the reaction MoO(CH3)Cl* → MoO(CH3)* + Cl* on Mo(110) / optB88-vdW//rev-vdW-DF2 (remark: the same calculation in rev-vdW-DF2 missed its lab check) / activation barrier relative to the adsorbed reactant: 0.14 eV
the gas-phase reaction Al(CH3CH(CH2)CH3)2I → Al(CH3CH(CH2)CH3)(CH3)I + CH3CHCH2 / transition-state theory on ωB97M-V//PBE0-D3(BJ) with Lindemann falloff (remark: this method missed its lab check on main-group rates) / lg(k/s⁻¹) at 300 °C in 100 Pa of N2: -0.7